Simulation summary

According to scalar-relativistic Hartree-Fock, a two-atom system of uncharged Mg and As in free space (energies in the center-of-mass system, collision at zero impact parameter, lowest state found) (remark: not checked against measurements) has a distance of closest approach (at 1 eV) of 2.130 Å, a distance of closest approach (at 3 eV) of 1.913 Å, a distance of closest approach (at 10 eV) of 1.577 Å, a distance of closest approach (at 30 eV) of 1.223 Å, a distance of closest approach (at 100 eV) of 0.908 Å and a distance of closest approach (at 300 eV) of 0.687 Å.
According to scalar-relativistic MP2, a two-atom system of uncharged S and Rh in free space (energies in the center-of-mass system, collision at zero impact parameter, lowest state found) (remark: not checked against measurements) has a distance of closest approach (at 1000 eV) of 0.547 Å and a distance of closest approach (at 3000 eV) of 0.3748 Å.
According to scalar-relativistic r2SCAN, an isolated pair of neutral Mn and In atoms (lowest electronic state found, head-on collision, by centre-of-mass energy) (remark: not checked against measurements) has a distance of closest approach (at 1 eV) of 2.056 Å, a distance of closest approach (at 3 eV) of 1.885 Å, a distance of closest approach (at 10 eV) of 1.644 Å, a distance of closest approach (at 30 eV) of 1.396 Å, a distance of closest approach (at 100 eV) of 1.101 Å and a distance of closest approach (at 300 eV) of 0.839 Å.
According to scalar-relativistic PBE0, a two-atom system of uncharged B and Cl in free space (energies in the center-of-mass system, collision at zero impact parameter, lowest state found) (remark: not checked against measurements) has a distance of closest approach (at 1 eV) of 1.242 Å, a distance of closest approach (at 3 eV) of 1.199 Å, a distance of closest approach (at 10 eV) of 1.096 Å, a distance of closest approach (at 30 eV) of 0.940 Å, a distance of closest approach (at 100 eV) of 0.704 Å and a distance of closest approach (at 300 eV) of 0.4695 Å.
At the scalar-relativistic PBE0 level, a two-atom system of uncharged Be and Pb in free space (energies in the center-of-mass system, collision at zero impact parameter, lowest state found) (remark: not checked against measurements; lacks spin-orbit coupling, which matters here) shows a distance of closest approach (at 1 eV) of 1.809 Å, a distance of closest approach (at 3 eV) of 1.666 Å, a distance of closest approach (at 10 eV) of 1.419 Å, a distance of closest approach (at 30 eV) of 1.137 Å and a distance of closest approach (at 100 eV) of 0.849 Å.
At the scalar-relativistic PBE0 level, a pair of neutral K atoms in vacuum (energies in the center-of-mass system, collision at zero impact parameter, lowest state found) (remark: not checked against measurements) shows a distance of closest approach (at 1 eV) of 2.446 Å, a distance of closest approach (at 3 eV) of 2.085 Å, a distance of closest approach (at 10 eV) of 1.707 Å, a distance of closest approach (at 30 eV) of 1.364 Å, a distance of closest approach (at 100 eV) of 0.990 Å and a distance of closest approach (at 300 eV) of 0.728 Å.
At the scalar-relativistic MP2 level, a two-atom system of uncharged Pd and Pt in free space (energies in the center-of-mass system, collision at zero impact parameter, lowest state found) (remark: not checked against measurements; lacks spin-orbit coupling, which matters here) shows a distance of closest approach (at 1 eV) of 1.895 Å, a distance of closest approach (at 3 eV) of 1.818 Å, a distance of closest approach (at 10 eV) of 1.662 Å, a distance of closest approach (at 30 eV) of 1.466 Å and a distance of closest approach (at 100 eV) of 1.212 Å.
According to scalar-relativistic MP2, a pair of neutral Cl atoms in vacuum (energies in the center-of-mass system, collision at zero impact parameter, lowest state found) (remark: not checked against measurements) has a distance of closest approach (at 1 eV) of 1.573 Å, a distance of closest approach (at 3 eV) of 1.506 Å, a distance of closest approach (at 10 eV) of 1.367 Å, a distance of closest approach (at 30 eV) of 1.184 Å, a distance of closest approach (at 100 eV) of 0.945 Å and a distance of closest approach (at 300 eV) of 0.683 Å.
According to scalar-relativistic CCSD(T), an isolated pair of neutral Mg and Zn atoms (lowest electronic state found, head-on collision, by centre-of-mass energy) (remark: not checked against measurements) has a distance of closest approach (at 1000 eV) of 0.446 Å and a distance of closest approach (at 3000 eV) of 0.2946 Å.
According to scalar-relativistic Hartree-Fock, a two-atom system of uncharged Mo and In in free space (energies in the center-of-mass system, collision at zero impact parameter, lowest state found) (remark: not checked against measurements) has a distance of closest approach (at 1 eV) of 2.425 Å, a distance of closest approach (at 3 eV) of 2.176 Å, a distance of closest approach (at 10 eV) of 1.851 Å, a distance of closest approach (at 30 eV) of 1.547 Å, a distance of closest approach (at 100 eV) of 1.216 Å and a distance of closest approach (at 300 eV) of 0.942 Å.
According to scalar-relativistic ωB97M-V, a two-atom system of uncharged H and Re in free space (energies in the center-of-mass system, collision at zero impact parameter, lowest state found) (remark: not checked against measurements; lacks spin-orbit coupling, which matters here) has a distance of closest approach (at 1 eV) of 1.194 Å, a distance of closest approach (at 3 eV) of 1.114 Å, a distance of closest approach (at 10 eV) of 0.956 Å, a distance of closest approach (at 30 eV) of 0.763 Å and a distance of closest approach (at 100 eV) of 0.546 Å.
According to scalar-relativistic CCSD(T), a pair of neutral Ru atoms in vacuum (energies in the center-of-mass system, collision at zero impact parameter, lowest state found) (remark: not checked against measurements) has a distance of closest approach (at 1 eV) of 1.647 Å, a distance of closest approach (at 3 eV) of 1.596 Å, a distance of closest approach (at 100 eV) of 1.116 Å, a distance of closest approach (at 300 eV) of 0.907 Å and a distance of closest approach (at 1000 eV) of 0.687 Å.
According to scalar-relativistic LDA, a two-atom system of uncharged In and W in free space (energies in the center-of-mass system, collision at zero impact parameter, lowest state found) (remark: not checked against measurements) has a distance of closest approach (at 300 eV) of 0.976 Å, a distance of closest approach (at 1000 eV) of 0.736 Å and a distance of closest approach (at 3000 eV) of 0.542 Å.
According to scalar-relativistic r2SCAN, a two-atom system of uncharged Ne and Sb in free space (energies in the center-of-mass system, collision at zero impact parameter, lowest state found) (remark: not checked against measurements) has a distance of closest approach (at 1000 eV) of 0.500 Å and a distance of closest approach (at 3000 eV) of 0.3309 Å.
At the scalar-relativistic ωB97M-V level, a two-atom system of uncharged Fe and Nb in free space (energies in the center-of-mass system, collision at zero impact parameter, lowest state found) (remark: not checked against measurements) shows a distance of closest approach (at 1000 eV) of 0.594 Å and a distance of closest approach (at 3000 eV) of 0.4131 Å.
According to scalar-relativistic r2SCAN, a two-atom system of uncharged Mo and Ir in free space (energies in the center-of-mass system, collision at zero impact parameter, lowest state found) (remark: not checked against measurements; lacks spin-orbit coupling, which matters here) has a distance of closest approach (at 1 eV) of 1.708 Å, a distance of closest approach (at 3 eV) of 1.659 Å, a distance of closest approach (at 10 eV) of 1.546 Å, a distance of closest approach (at 30 eV) of 1.386 Å and a distance of closest approach (at 100 eV) of 1.168 Å.
At the scalar-relativistic CCSD(T) level, a two-atom system of uncharged Sb and Bi in free space (energies in the center-of-mass system, collision at zero impact parameter, lowest state found) (remark: not checked against measurements) shows a distance of closest approach (at 300 eV) of 1.052 Å.
According to scalar-relativistic CCSD(T), an isolated pair of neutral Zn and Nb atoms (lowest electronic state found, head-on collision, by centre-of-mass energy) (remark: not checked against measurements) has a distance of closest approach (at 1 eV) of 2.101 Å, a distance of closest approach (at 3 eV) of 1.903 Å, a distance of closest approach (at 30 eV) of 1.349 Å and a distance of closest approach (at 100 eV) of 1.061 Å.
According to scalar-relativistic ωB97M-V, a two-atom system of uncharged Ca and Ti in free space (energies in the center-of-mass system, collision at zero impact parameter, lowest state found) (remark: not checked against measurements) has a distance of closest approach (at 1 eV) of 2.364 Å, a distance of closest approach (at 3 eV) of 1.881 Å, a distance of closest approach (at 10 eV) of 1.529 Å, a distance of closest approach (at 30 eV) of 1.248 Å, a distance of closest approach (at 100 eV) of 0.946 Å and a distance of closest approach (at 300 eV) of 0.712 Å.
At the scalar-relativistic r2SCAN level, a two-atom system of uncharged Mn and Kr in free space (energies in the center-of-mass system, collision at zero impact parameter, lowest state found) (remark: not checked against measurements) shows a distance of closest approach (at 1000 eV) of 0.569 Å and a distance of closest approach (at 3000 eV) of 0.3932 Å.
At the scalar-relativistic CCSD(T) level, a two-atom system of uncharged Y and Lu in free space (energies in the center-of-mass system, collision at zero impact parameter, lowest state found) (remark: not checked against measurements) shows a distance of closest approach (at 1000 eV) of 0.690 Å.
According to scalar-relativistic Hartree-Fock, a two-atom system of uncharged F and Cu in free space (energies in the center-of-mass system, collision at zero impact parameter, lowest state found) (remark: not checked against measurements) has a distance of closest approach (at 1 eV) of 1.371 Å, a distance of closest approach (at 3 eV) of 1.312 Å, a distance of closest approach (at 10 eV) of 1.187 Å, a distance of closest approach (at 30 eV) of 1.016 Å, a distance of closest approach (at 100 eV) of 0.787 Å and a distance of closest approach (at 300 eV) of 0.580 Å.
According to scalar-relativistic ωB97M-V, a two-atom system of uncharged Kr and Cs in free space (energies in the center-of-mass system, collision at zero impact parameter, lowest state found) (remark: not checked against measurements) has a distance of closest approach (at 1 eV) of 2.776 Å, a distance of closest approach (at 3 eV) of 2.438 Å, a distance of closest approach (at 10 eV) of 2.046 Å, a distance of closest approach (at 30 eV) of 1.674 Å, a distance of closest approach (at 100 eV) of 1.282 Å and a distance of closest approach (at 300 eV) of 0.966 Å.
At the scalar-relativistic CCSD(T) level, an isolated pair of neutral F and Xe atoms (lowest electronic state found, head-on collision, by centre-of-mass energy) (remark: not checked against measurements) shows a distance of closest approach (at 1000 eV) of 0.492 Å and a distance of closest approach (at 3000 eV) of 0.324 Å.
At the scalar-relativistic MP2 level, a two-atom system of uncharged Nb and Ir in free space (energies in the center-of-mass system, collision at zero impact parameter, lowest state found) (remark: not checked against measurements; lacks spin-orbit coupling, which matters here; far from CCSD(T), as second order isn't enough) shows a distance of closest approach (at 1 eV) of 1.609 Å, a distance of closest approach (at 3 eV) of 1.578 Å and a distance of closest approach (at 10 eV) of 1.499 Å.
At the scalar-relativistic ωB97M-V level, an isolated pair of neutral Pt and Bi atoms (lowest electronic state found, head-on collision, by centre-of-mass energy) (remark: not checked against measurements; lacks spin-orbit coupling, which matters here) shows a distance of closest approach (at 1 eV) of 1.998 Å, a distance of closest approach (at 3 eV) of 1.923 Å, a distance of closest approach (at 10 eV) of 1.775 Å, a distance of closest approach (at 30 eV) of 1.578 Å and a distance of closest approach (at 100 eV) of 1.317 Å.
According to scalar-relativistic PBE0, a two-atom system of uncharged Ne and Na in free space (energies in the center-of-mass system, collision at zero impact parameter, lowest state found) (remark: not checked against measurements) has a distance of closest approach (at 1 eV) of 1.760 Å, a distance of closest approach (at 3 eV) of 1.510 Å, a distance of closest approach (at 10 eV) of 1.256 Å, a distance of closest approach (at 30 eV) of 1.031 Å, a distance of closest approach (at 100 eV) of 0.743 Å and a distance of closest approach (at 300 eV) of 0.4971 Å.
According to scalar-relativistic LDA, a two-atom system of uncharged Si and Cs in free space (energies in the center-of-mass system, collision at zero impact parameter, lowest state found) (remark: not checked against measurements) has a distance of closest approach (at 1000 eV) of 0.564 Å and a distance of closest approach (at 3000 eV) of 0.3783 Å.
At the scalar-relativistic MP2 level, a two-atom system of uncharged O and Xe in free space (energies in the center-of-mass system, collision at zero impact parameter, lowest state found) (remark: not checked against measurements) shows a distance of closest approach (at 1000 eV) of 0.4764 Å and a distance of closest approach (at 3000 eV) of 0.3094 Å.
According to scalar-relativistic LDA, a two-atom system of uncharged K and As in free space (energies in the center-of-mass system, collision at zero impact parameter, lowest state found) (remark: not checked against measurements) has a distance of closest approach (at 1 eV) of 2.053 Å, a distance of closest approach (at 3 eV) of 1.840 Å, a distance of closest approach (at 10 eV) of 1.563 Å, a distance of closest approach (at 30 eV) of 1.303 Å, a distance of closest approach (at 100 eV) of 1.021 Å and a distance of closest approach (at 300 eV) of 0.757 Å.
At the scalar-relativistic r2SCAN level, an isolated pair of neutral As and Se atoms (lowest electronic state found, head-on collision, by centre-of-mass energy) (remark: not checked against measurements) shows a distance of closest approach (at 1 eV) of 1.702 Å, a distance of closest approach (at 3 eV) of 1.644 Å, a distance of closest approach (at 10 eV) of 1.509 Å, a distance of closest approach (at 30 eV) of 1.314 Å, a distance of closest approach (at 100 eV) of 1.049 Å and a distance of closest approach (at 300 eV) of 0.816 Å.
According to scalar-relativistic r2SCAN, an isolated pair of neutral Al and Ti atoms (lowest electronic state found, head-on collision, by centre-of-mass energy) (remark: not checked against measurements; r2SCAN's free Ti atom has a configuration that isn't the lowest in CCSD(T)) has a distance of closest approach (at 1 eV) of 1.875 Å, a distance of closest approach (at 3 eV) of 1.730 Å, a distance of closest approach (at 10 eV) of 1.455 Å, a distance of closest approach (at 30 eV) of 1.192 Å and a distance of closest approach (at 100 eV) of 0.920 Å.